Calculations on NbNi5 (space group F-43m) with r2SCAN yield an average Bader volume of Nb of 12.9 Å³ and an average Bader volume of Ni of 11.4 Å³.
With r2SCAN, we obtain for Hf3 Ni2 P4 Pd2 (space group Pm) an average Bader volume of Hf of 12.8 Å³, an average Bader volume of Ni of 11.8 Å³, an average Bader volume of Pd of 17.2 Å³ and an average Bader volume of P of 18.5 Å³.
Calculations on Ag6 O6 Sb1 (space group P-31c) with r2SCAN yield an average Bader volume of Ag of 17.4 Å³, an average Bader volume of Sb of 9.2 Å³ and an average Bader volume of O of 11.8 Å³.
Calculations on Ca3 Cu1 Pt1 (space group Pmmn) with r2SCAN yield an average Bader volume of Ca of 16.5 Å³, an average Bader volume of Pt of 41.9 Å³ and an average Bader volume of Cu of 37.1 Å³.
With r2SCAN, we obtain for Mn1 Mo1 Ti2 (space group P4/mmm) an average Bader volume of Ti of 11.2 Å³, an average Bader volume of Mo of 21.6 Å³ and an average Bader volume of Mn of 18.6 Å³.
Calculations on DyCoC (space group P42/mmc) with r2SCAN yield an average Bader volume of Dy of 15.5 Å³, an average Bader volume of Co of 16.6 Å³ and an average Bader volume of C of 13.3 Å³.
With r2SCAN, we obtain for Co9 Ta2 V1 (space group P4/mmm) an average Bader volume of Ta of 12.3 Å³, an average Bader volume of V of 9.0 Å³ and an average Bader volume of Co of 11.6 Å³.
With r2SCAN, we obtain for Ag1 La7 Ni2 (space group P4/mbm) an average Bader volume of La of 30.0 Å³, an average Bader volume of Ni of 25.5 Å³ and an average Bader volume of Ag of 35.2 Å³.
With r2SCAN, we obtain for Na1 O8 S2 Y1 (space group P2_1/m) an average Bader volume of Na of 8.7 Å³, an average Bader volume of Y of 12.3 Å³, an average Bader volume of S of 3.4 Å³ and an average Bader volume of O of 15.6 Å³.
Calculations on Cr1 Ge1 Mn2 N1 (space group P-4m2) with r2SCAN yield an average Bader volume of Cr of 11.1 Å³, an average Bader volume of Mn of 11.0 Å³, an average Bader volume of Ge of 20.9 Å³ and an average Bader volume of N of 9.9 Å³.
With r2SCAN, we obtain for Bi1 Ca1 Cu1 S3 (space group P2_1/m) an average Bader volume of Ca of 13.9 Å³, an average Bader volume of Bi of 21.1 Å³, an average Bader volume of Cu of 12.8 Å³ and an average Bader volume of S of 28.4 Å³.
With r2SCAN+U, we obtain for Cs3PuF7 (space group Cm) an average Bader volume of Cs of 36.8 Å³, an average Bader volume of Pu of 15.8 Å³ and an average Bader volume of F of 17.3 Å³.
With r2SCAN+rVV10, we obtain for Ag2 Bi1 Cl5 (space group C2/c) an average Bader volume of Ag of 19.8 Å³, an average Bader volume of Bi of 20.5 Å³ and an average Bader volume of Cl of 29.0 Å³.
With r2SCAN, we obtain for Co2 Eu1 Ga3 (space group Cmcm) an average Bader volume of Eu of 20.3 Å³, an average Bader volume of Co of 14.3 Å³ and an average Bader volume of Ga of 17.0 Å³.
With r2SCAN, we obtain for Cr1 Mn1 V1 (space group I4mm) an average Bader volume of V of 11.8 Å³, an average Bader volume of Cr of 13.7 Å³ and an average Bader volume of Mn of 14.5 Å³.
Calculations on Ba1 O11 P4 (space group P2_1/c) with r2SCAN yield an average Bader volume of Ba of 26.3 Å³, an average Bader volume of P of 3.0 Å³ and an average Bader volume of O of 18.0 Å³.